DFT results

compound & symmetry & theory & result \\
\hline
monoclinic HfIr₂Sb₂Ti & Pm & r2SCAN & average partial charge on hafnium by Bader partitioning 1.76 e; average partial charge on titanium by Bader partitioning 1.52 e; average partial charge on iridium by Bader partitioning -1.73 e; average partial charge on antimony by Bader partitioning 0.09 e \\
orthorhombic Ba₃In₃Zn₂ & Cmcm & r2SCAN & Ba 5d PDOS at E_F (states/eV/Ba atom) 0.70; Zn 3d PDOS at E_F (states/eV/Zn atom) 0.012; In 5s PDOS at E_F (states/eV/In atom) 0.029; In 5p PDOS at E_F (states/eV/In atom) 0.88 \\
BaCa2S3 & P-3m1 & r2SCAN+rVV10 & calculated E_gap 2.39 eV \\
tetragonal CoMn₂Pd₉ & P4/mmm & r2SCAN & magnetic moment per atom 1.10 μ_B/atom \\
monoclinic AmB₄Fe₃O₁₂ & C2 & r2SCAN+U & average partial charge on iron by Bader partitioning 2.02 e; average partial charge on americium by Bader partitioning 2.20 e; average partial charge on boron by Bader partitioning 2.42 e; average partial charge on oxygen by Bader partitioning -1.49 e \\
orthorhombic InSn₃Y₄ & Pmm2 & r2SCAN & free-carrier plasma energy without interband screening 3.29 eV; minimum principal-axis bare plasma energy ħω_p,min 2.07 eV; lowest-energy plasmon 13.32 eV; solar energy absorption of an opaque layer 53 %; visible light transmittance of a 10 nm film 31 %; bandwidth of hyperbolic dispersion 0.00 eV \\
BaSr3Mg4 & P4/mmm & r2SCAN & interband imaginary permittivity ε″ at 0.5 eV 70; interband imaginary permittivity ε″ at 0.75 eV 28; interband imaginary permittivity ε″ at 1 eV 13; interband imaginary permittivity ε″ at 1.25 eV 8.9; interband imaginary permittivity ε″ at 1.5 eV 9.2; interband imaginary permittivity ε″ at 2 eV 13 \\
orthorhombic La₆Sb₁₅Zn & Imm2 & r2SCAN+rVV10 & product of resistivity and electron mean free path along the least favourable axis 93.3 ×10⁻¹⁶ Ω m² \\
Rb3ScSi2O7 & P63/mmc & r2SCAN & electron band mass 0.66 m_e \\
orthorhombic NiRh₂Si₂Y & Imma & r2SCAN & 4d orbital population per Y atom (occupied states) 2.0; occupied Y 4d band center relative to the Fermi level -3.10 eV; 3d orbital population per Ni atom (occupied states) 8.9; occupied Ni 3d band center relative to the Fermi level -2.54 eV; 4d orbital population per Rh atom (occupied states) 8.4; occupied Rh 4d band center relative to the Fermi level -3.40 eV \\
Sr2YGaTe5 & Cmc21 & r2SCAN+rVV10 & first-order pressure coefficient of the electronic gap -28.9 meV/GPa; calculated ∂E_g/∂(ln V) 1.01 eV; calculated volume deformation potential of the minimum direct band gap 1.01 eV; bulk modulus 35.0 GPa \\
tetragonal Ca₃Y & P4/nmm & r2SCAN & volumetric mass density 2.15 g/cm3 \\
monoclinic CN₅O₂Rb & Cc & GW (G0W0 from r2SCAN) & calculated E_gap 6.45 eV \\
orthorhombic CaCu₂P₄ & Fddd & r2SCAN & plasma energy 1.51 eV; r.m.s. Fermi speed 3.28 ×10⁵ m/s; product of electrical resistivity ρ and carrier mean free path λ 79.3 ×10⁻¹⁶ Ω m²; minimum plasma frequency 1.35 eV; largest principal plasma frequency 1.69 eV; ρλ product along the best axis 71.7 ×10⁻¹⁶ Ω m² \\
monoclinic P₄Pd & P2₁/c & r2SCAN & elastic constant C11 165 GPa; elastic constant C12 68.2 GPa; elastic constant C13 71.8 GPa; elastic constant C22 143 GPa; elastic constant C23 73.7 GPa; elastic constant C33 139 GPa \\
tetragonal germanium arsenide & I4mm & r2SCAN & product of resistivity and electron mean free path along the least favourable axis 82.5 ×10⁻¹⁶ Ω m² \\
tetragonal Al₆TaZr & P4/mmm & r2SCAN & 4d orbital population per Zr atom (occupied states) 3.6; occupied Zr 4d band center relative to the Fermi level -1.99 eV; 5d orbital population per Ta atom (occupied states) 4.5; occupied Ta 5d band center relative to the Fermi level -2.28 eV; 3p orbital population per Al atom (occupied states) 2.1; occupied Al 3p band center relative to the Fermi level -3.64 eV \\
orthorhombic Pd₂RhSe₂ & Ibam & r2SCAN & distance between the nearest rhodium and selenium atoms 2.45 Å; distance between the nearest palladium and selenium atoms 2.46 Å \\
cubic AuNZr₃ & Pm-3m & r2SCAN & average Bader volume of Zr 14.8 Å³; average Bader volume of Au 31.4 Å³; average Bader volume of N 12.0 Å³ \\
Li2NpBr6 & P-31m & r2SCAN+rVV10 & electron band mass 16.00 m_e \\
monoclinic FeGeSe & P2₁/c & r2SCAN & first-order pressure coefficient of the electronic gap 5.8 meV/GPa; calculated ∂E_g/∂(ln V) -0.74 eV; calculated volume deformation potential of the minimum direct band gap -0.93 eV; bulk modulus 128 GPa \\
orthorhombic rubidium ditungstate & Pbam & r2SCAN + SOC & hole-band spin splitting 0.00 meV; spin-splitting coefficient α_VB 0.00 eV Å; conduction band spin-splitting energy 0.00 meV; spin-splitting strength α in the conduction band 0.00 eV Å \\
YFe7Co5 & Imm2 & r2SCAN & saturation magnetic polarisation J_s 1.93 T; P(E_F) -56 % \\
tetragonal CuRu₅V₄ & P4/mmm & r2SCAN & T_C 122 K; magnetic transition temperature from mean-field theory (MFT) 165 K; Curie–Weiss θ 165 K; bandwidth of the spin-wave dispersion 295 meV \\